When ZrRh3Au2 (P-3m1) is calculated with DFT-r2SCAN, the incompressibility is 193 GPa.
We ran DFT-r2SCAN on intermetallic TaNi₂Os (P4/mmm, #123) (remark: the magnetic order is undecided) and found that its largest atomic magnetic moment is 0.21 μB, its μ0M is 0.10 T, its magnitude of the spin polarization at the Fermi level is 43 % and its ferromagnetic stabilization energy relative to the lowest competing magnetic order is 2.8 meV per magnetic atom.
We ran B3LYP on BeGe₂N₄Zn (I4̄, #82) and found that its ΔEf is -0.4 eV per atom.
When BeO₉Si₄ (C2, #5) is calculated with DFT-HSE06, the atomic volume is 13 Å³ per atom.
When MnF₂ (manganese fluoride) (Fm3̄m, #225) is calculated with DFT-r2SCAN, the largest atomic magnetic moment is 4.37 μB, the μ0M is 0.00 T and the ferromagnetic stabilization energy relative to the lowest competing magnetic order is -13 meV per magnetic atom. Experiment gives MnF2 (rutile, P42/mnm) an ordered moment of 5 μB (for Mn).
When Mg₂ZnO₃ (magnesium zinc oxide) (Cmcm, #63) is calculated with DFT-HSE06, the computed Eg is 4.2 eV.
We ran r2SCAN+rVV10 on Na₃Al₁₃Te₂₀ (sodium aluminum telluride) (R3, #146) and found that its magnetic moment is 0.0 Bohr magnetons per atom.
We ran r2SCAN+rVV10 on CsRh₄₀Te₈ (cesium rhodium telluride) (P4/mmm, #123) and found that its atomic volume is 19 Å³ per atom.
We ran r2SCAN+U+rVV10 on Bi₂Sb₃Te₅ (Pm, #6) and found that its calculated density is 7.17 g/cm3, its signed distance to the hull of all other phases (positive above) is 41 meV/atom and its N(EF) is 0.34 per eV per atom.
When Ge₂Li₁₂S₅ (R3̄m, #166) is calculated with r2SCANh, the computed smallest valence-to-conduction band separation at the same k-point is 1.93 eV, the computed band gap with SOC is 1.51 eV, the calculated density is 2.14 g/cm3 and the signed distance to the hull of all other phases (positive above) is 14 meV/atom.
When a neutral Se vacancy in Lu2ZnSe4 (Pnma) (Se-rich) is calculated with DFT-r2SCAN, the E_f is 3.9 eV.
When CuS4O13 (P-1) is calculated with r2SCAN+U+rVV10 (remark: the magnetic order is undecided), the largest atomic magnetic moment is 0.79 μB, the μ0M is 0.05 T and the ferromagnetic stabilization energy relative to the lowest competing magnetic order is 0.0 meV per magnetic atom.